| Crystal | Space group | Case | Method | Remark | Electron affinity [eV] | experiment |
|---|---|---|---|---|---|---|
| α-quartz SiO2 | P3121 | (0001) surface, 7.4 Å film | optB88-vdW | - | 5.09 | SiO2 (amorphous): electron affinity 0.9 eV (300 K, approximate) |
| GeBiSbTe₄ | R3m | 2D sheet, 2-layer slab | optB88-vdW | doubtful | 5.32 | - |
| alpha-molybdic oxide | - | 2D slab, 1 monolayer | vdW-DF2 | - | 7.04 | MoO3 (Pnma): electron affinity 6.4 eV |
| ordered GeS$_{0.5}$Se$_{0.5}$ | P2$_1$/m | 2D slab, 2-layer slab | HSE06@PBE | - | 3.28 | - |
| Hf6Se10TeS | - | sheet | HSE06 hybrid DFT | - | 4.80 | - |
| As2Sb2Br5ClI6 | - | sheet | r2SCAN meta-GGA | doubtful | 3.89 | - |
| GaAlB2N4 | P3m1 | (11-20) surface, 5.8 Å film | GGA-PBE | - | 3.07 | - |
| cubic boron arsenide(110) slab | F$\bar{4}$3m | 20.4 Å thick film | DFT-LDA | - | 4.87 | - |
| diamond-cubic Ge | Fd-3m | (001) surface, 8.5 Å film, hydrogen-capped | GGA-PBE | - | 3.80 | - |
| rutile titania(110) slab | - | 12.9 Å thick film | GGA-PBEsol | - | 5.30 | TiO2 (rutile, P42/mnm): electron affinity 4 eV (single crystal, derived from Au barrier height, assuming effective mass 9 m0, Au Schottky barrier) |
| Hf3SiO8 | Cmmm | (100) surface, 9.9 Å film | r2SCAN meta-GGA | - | 4.41 | - |
| nickel dibromide | R$\bar{3}$m | 2D slab, 3-layer slab | DFT-LDA | - | 5.67 | - |
| orthorhombic ZnGeN2 | Pna21 | (100) surface, 5.5 Å film | GGA-PBE | - | 4.14 | - |
| cassiterite (stannic oxide) | - | (001) slab, 6.5 Å thick film | GGA-PBE | - | 6.18 | SnO2 (P42/mnm): electron affinity 4.3 eV |
| hexagonal Na3Sb | P63/mmc | (0001) surface, 14.2 Å film | GGA-PBEsol | - | 2.28 | Na3Sb (hexagonal, P63/mmc): electron affinity 2.5 eV (n-type) |
| sodium yttrium chloride(11$\bar{2}$0) slab | R$\bar{3}$ | 14.1 Å thick film | r2SCAN meta-GGA | - | 2.20 | - |
| tetragonal zirconium oxide(100) slab | - | 7.2 Å thick film | DFT-LDA | - | 2.82 | ZrO2 (phase not stated): electron affinity 2.5 eV |
| SnGeS4 | P2/m | sheet, 3 layers | PBE0@PBE | - | 5.08 | - |
| ordered Ge$_{0.5}$Si$_{0.5}$CrTe$_3$ | R3 | 2D slab, 2-layer slab | PBE+D3(BJ) | - | 4.58 | - |
| Bi$_3$SbSe$_3$Te$_3$ | Pm | 2D slab, 2-layer slab | DFT-LDA | doubtful | 5.00 | - |
| In2CO | R3m | (11-20) surface, 7.4 Å film | WC | - | 4.65 | - |
| tin(IV) sulfide(110) slab | I$\bar{4}$2d | 15.2 Å thick film | HSE06@PBE | - | 4.87 | SnS2 (P-3m1): electron affinity 4.16 eV (single crystal, 300 K, slight surface contamination, possible band bending, XPS and IPES) |
| zinc blende aluminium phosphide(110) slab | - | 3.9 Å thick film | PBE+D3(BJ) | - | 3.66 | - |
| ScSbTe$_3$ | P2/m | 2D slab, 1 monolayer | DFT-LDA | - | 5.07 | - |